Calculated properties

crystal  case  theory  remark  position of the slab's highest filled level prior to reaction, with the vacuum level set to zero [eV]  E_LUMO (slab, before reaction, vs. vacuum) [eV]
adsorbate-free InP(110)  etch step HF(g) → F (on 1 In) + H (on 1 P) (HF splitting its H-F bond, starting over In and P), 1.47 nm² cell  r2SCAN+rVV10  its k-points omit Γ, so the gap may be too wide  -5.66  -3.79